First-principles data

We ran r2SCAN on SrGe₄O₉ (P321) and found that its E_form is -2.08 eV per atom.